Calculated properties

crystal; symmetry; case; functional; remark; result
amorphous InGaZnO_x (In/Ga/Zn molar ratio 1/4/1); -; "Ga atom (bonded to 4 O; 3.60 Å from the defect) at an O vacancy holding one H (charge -1; as H on metal; the missing O was bonded to 2 Ga and 1 Zn; nearest metals Ga at 1.3 Å, Ga at 1.7 Å, Zn at 2.1 Å, Ga at 3.0 Å and Ga at 3.5 Å)"; LAK on r2SCAN geometries; "such values missed their lab check; a learned potential made the glass; metals trap two of the electrons, and in HSE06 such forms are almost never as stable as charge +1"; quadrupole interaction constant C_Q of the ⁷¹Ga nucleus 19.9 MHz
low-density amorphous structure of InGaZnO₄ at 4.75 grams per cubic centimetre; -; "O atom (bonded to 2 In and 1 Ga; 2.82 Å from the defect) at an O vacancy holding one H (charge -1; as H on metal; the missing O was bonded to 3 In; nearest metals In at 1.7 Å, In at 1.7 Å, In at 2.2 Å, Zn at 3.1 Å and Zn at 3.3 Å)"; DFT (r2SCAN); "not checked against measurements; a learned potential made the glass; it may ionize in a larger cell; metals trap two of the electrons, and in HSE06 such forms are almost never as stable as charge +1; without the cell's charged background, about 0.2 eV higher per unit of positive charge; with the core hole its sign may differ"; "O 1s binding energy shift in the initial-state approximation, relative to the O mean in the pristine film -0.41 eV; initial-state O 1s core-level shift (CLS) from the same atom's binding energy in the pristine structure 0.23 eV"
tantalum cluster (n = 6) on a bare RuAl(110) substrate; -; lowest form found, unreacted with the surface; DFT-PBEsol; the same calculation in r2SCAN+rVV10 missed its lab check; "energy gain per atom on clustering of isolated adatoms (positive if clustering is favorable) -0.03 eV; detachment energy of one atom to an isolated adatom -0.03 eV; energy per atom relative to the bulk metal 0.71 eV; E_b/n relative to isolated gas-phase atoms (positive = bound) 8.22 eV; dissociation energy into adsorbed 4-atom and 2-atom clusters 0.79 eV; dissociation energy into adsorbed 3-atom and 3-atom clusters 0.71 eV"
hydroxylated α-Al2O3(0001), with 15.3 bridging OH per nm²; -; "C atom (in a molecule with no bond to the surface; bonded to H and 2 N; C-N 1.33 to 1.35 Å) of intact adsorbed 1,2,4-triazole, coverage 0.73 per nm²"; r2SCAN ΔSCF on r2SCAN+rVV10 geometries; -; E_B(C 1s) (adsorbate-free surface E_vac = 0, calibrated to one experimental line) 290.84 eV
bare Cu(100) surface; -; O atom (bonded to Mo, and to Cu of the surface) of intact adsorbed MoO2Cl2, coverage 0.99 per nm²; PBEsol ΔSCF on r2SCAN+rVV10 geometries; "its lab check passed, but had no case like this; at best metastable, as a reacted form is lower"; O 1s binding energy (referenced to the Fermi level, calibrated to one measured line) 530.56 eV
amorphous InGaZnO_x (In/Ga/Zn molar ratio 2/3/1); -; "O atom (bonded to 2 In and 2 Ga; to 2 In and 1 Ga without the defect; 3.32 Å from the defect) at an O vacancy with one H 3.4 Å away (charge -1; as H on metal; the missing O was bonded to 2 In, 1 Ga and 1 Zn; the metals nearest to the vacant site are In at 1.5 Å, In at 1.8 Å, In at 2.6 Å, In at 2.8 Å and Ga at 3.4 Å)"; HSE06 on r2SCAN geometries; "such values missed their lab check; a learned potential made the glass; metals trap two of the electrons, and in HSE06 such forms are almost never as stable as charge +1"; ¹⁷O quadrupole coupling constant (C_Q) -3.63 MHz
HfSi(210) surface reaction SiBr₂Cl₂* → SiBrCl₂* + Br* (Si-terminated slab, cell edges b < c < a); -; -; optB88-vdW//rev-vdW-DF2; not checked against measurements; Δ_rE for separately adsorbed species -2.34 eV
entrance-channel complex of the protolysis TaBr₅(g) + (CH₃)₃CNH₂(g) → Ta((CH₃)₃CNH)Br₄(g) + HBr(g); -; singlet; r2SCAN-D4//ωB97X-D3(BJ); not checked against measurements; enthalpy relative to the separated reactants at 298 K -110.1 kJ/mol
gaseous CH3C(CH2)CH3; -; 10 Pa in 100 Pa of N2; unimolecular rate theory on CCSD(T)//PBE0-D3(BJ); "the same calculation in ωB97M-V missed its lab check on main-group rates; faster routes may be missing"; "log₁₀ k_uni,tot (s⁻¹), upper bound for one-step decomposition at T = 100 °C -34.9; log₁₀ k_uni,tot (s⁻¹), upper bound for one-step decomposition at T = 200 °C -23.9; log₁₀ k_uni,tot (s⁻¹), upper bound for one-step decomposition at T = 300 °C -16.7; log₁₀ k_uni,tot (s⁻¹), upper bound for one-step decomposition at T = 400 °C -11.7"
SiO₂/Si(111) interface; -; "O atom (bonded to 2 Si at 1.63 to 1.64 Å with an angle of 150°; 0.0 Å from the defect's centre; 4.2 Å into the amorphous SiO2 from the interface) at an O dangling bond (backed by one Si) (charge +1; 4.2 Å into the amorphous SiO2 from the interface) in a stack"; PBEsol ΔSCF on HSE06 geometries; "atoms' shifts narrowly missed their lab check; one small model of the interface; atoms move off their sites; the defect has rebonded away from its first site; a final state kept from drawing electrons into an empty level"; final-state (screening) contribution to the O 1s binding energy shift relative to the same atom in the defect-free structure -0.65 eV
wurtzite BeO; P63mc; B on Be's site next to B on Be's site, charge -1, C1 symmetry, atom: the defect's B with the shorter distance to its nearest O, with 3 O and 1 B as neighbours; DFT (r2SCAN); -; "highest single-atom vibrational wavenumber with all other atoms frozen 976 1/cm; ν̃_E (intermediate-stiffness axis, all other atoms fixed) 783 1/cm; lowest principal Einstein frequency of the atom with the rest of the lattice held fixed 677 1/cm"
surface reaction SiH₂Cl₂_ad → SiHCl₂_ad + H_ad on Si-terminated Mo₃Si(110) in the presence of 17.0 coadsorbed O per nm²; -; 1.35 nm² cell; r2SCAN+rVV10//rev-vdW-DF2; "the same calculation in rev-vdW-DF2 missed its lab check on clean surfaces' barriers; the surface itself rearranges; the layer rearranges into a lower form than its reference; it may split as it lands; the layer has a lower arrangement that the search missed; the barrier may be too high, as the path starts above the reactants' lowest state; counts from the reactant's rearranged layer; the top may be too high, as its layer is in a higher form than the reactant's; the search may have missed a lower arrangement of the layer; may include a further rebuilding of the surface"; forward activation barrier from the adsorbed reactant 6.43 eV